Calculated properties

At the HSE06-D3(BJ) on r2SCAN+rVV10 geometries level, a parallel bilayer of SnS2 on GaSe in AbbA AbC stacking (sites lettered from the bottom, anions in capitals, strained to a common lattice) (remark: not checked against measurements; sensitive to the layer spacing, which this method didn't relax) shows an interlayer sliding energy relative to the AbbA BcA registry of 111.57 meV per unit cell.